Computed values

Crystal & Symmetry & Case & Functional & Remark & Result \\
\hline
In3PAs2(010) surface & Imm2, No. 44 & 19.0 Å film & PET-OMAD-S (machine-learned potential) & - & surface formation energy 0.53 J/m² \\
α-nickel(II) sulfide & P6_3/mmc, No. 194 & - & LDA & - & electronic density of states near the Fermi level (within about 0.2 eV) 0.603 states/eV per atom; Fermi velocity averaged over the Fermi surface 3.582 10⁵ m/s \\
wurtzite AlN & P63mc & (11-20) surface, 11.0 Å film & PBE & - & surface formation energy 2.21 J/m² \\
TiSnS2Se2 & P2/m, No. 10 & sheet, 2 layers & PW91 & - & calculated band gap 0.00 eV \\
HfNbC2 & P4/mmm & Zr substituting for Hf, 1 in 8 & PBE & - & electronic density of states near the Fermi level (within about 0.4 eV) 0.279 states/eV per atom \\
BaSr3H6N2Se12 & P-6 & - & PET-MAD-S 1.6+D3(BJ) (machine-learned potential) & - & mean atomic volume 21.9 Å^3/atom \\
L10 PtFe & P4/mmm & (110) surface, 3.8 Å film & PBE & - & total magnetic moment per atom 1.78 μ_B/atom \\
ScNi2Si2 & I4/mmm, No. 139 & Co on the Ni site, 10% Co & PW91 & - & electronic density of states near the Fermi level (within about 0.4 eV) 0.660 states/eV per atom; spin polarisation near the Fermi level -2.36 %; net spin magnetisation per cell 0.973 μ_B; largest local spin magnetic moment μ_spin 0.387 μ_B \\
ordered NiGe0.5Si0.5(100) surface & P2_1, No. 4 & 4.6 Å film & PBEsol & - & electronic density of states near the Fermi level (within about 0.2 eV) 0.416 states/eV per atom \\
ordered PbS0.8Se0.2(010) surface & C2/m, No. 12 & 6.4 Å film & PBE & - & EA 4.27 eV \\
Sn2Ge3Si3 & P1 & Sb substituting for Ge (site 2 of 6), 1 in 12 & r2SCAN & doubtful: it includes the strain energy of another functional's geometry & substitution energy E_sub 0.75 eV \\
RhPtAl2(110) surface & P4/mmm, No. 123 & 6.6 Å film & PET-OMAD-S (machine-learned potential) & - & surface formation energy 1.32 J/m² \\
Si3GeC2 & Pm & - & r2SCAN & - & electronic density of states near the Fermi level (within about 0.4 eV) 0.088 states/eV per atom \\
InAl3AsBi3 & Cm, No. 8 & - & PBEsol & - & length of lattice vector a 14.66 angstrom; lattice parameter b 4.429 angstrom; c-axis length 7.689 angstrom; calculated density 6.063 g/cc; average nearest-neighbour interatomic distance 2.637 angstrom; β (conventional cell) 100.0 degrees \\
InGa2Al3N6 & P1, No. 1 & - & r2SCAN & - & length of lattice vector a 3.191 angstrom; lattice parameter b 5.193 angstrom; c-axis length 8.498 angstrom \\
PtPdSi2 & Pmc2_1, No. 26 & - & WC & - & calculated band gap 0.00 eV \\
β-TaNO(001) surface & - & 7.7 Å film & HSE06@PBE & - & EA 4.35 eV \\
Pt3S2Se4 & P-3m1, No. 164 & neutral H at an interstitial site, 36-atom cell, from the pure elements & PBE & doubtful: it includes the strain energy of another functional's geometry & E_f 0.74 eV \\
sodium lanthanum oxide(110) surface & I4_1/amd, No. 141 & 10.2 Å film & HSEsol & - & calculated band gap 3.07 eV \\
1T-titanium disulfide & - & neutral interstitial Ti, under +1.5% of biaxial strain in the (0001) plane, 27-atom cell, Ti-rich & SevenNet-l3i5 (machine-learned potential) & doubtful: it includes the strain energy of another functional's geometry & E_f -2.83 eV \\
TaNbC2 & R-3m & - & PW91 & - & electronic density of states near the Fermi level (within about 0.4 eV) 0.333 states/eV per atom \\
Cu3Al(100) surface & Pmmn, No. 59 & 6.3 Å film & PBEsol & - & electronic density of states near the Fermi level (within about 0.2 eV) 0.426 states/eV per atom \\
neodymium cuprate(100) surface & I4/mmm, No. 139 & 3.9 Å film & PBEsol & - & calculated band gap 0.00 eV \\
PTaC2 & - & Sb on the P site (4-fold site) in a sheet, 1 in 8 & PBE & doubtful & E_vac − EF 5.49 eV \\